Simulation summary

With r²SCAN+rVV10, we obtain for a C atom (bonded to H, 2 C and Mg; C-C 1.40 to 1.45 Å, C-Mg 2.50 Å) of intact adsorbed MgCp2 on bare, unpassivated (0001) surface of the α polymorph of Al2O3 (coverage 0.73 per nm²) (remark: partly dissociated, with a bond stretched by over 18%) a d(C–H) of 1.08 Å and a height along the surface normal, measured from the adsorbate-free slab's topmost heavy atom of 2.9 Å.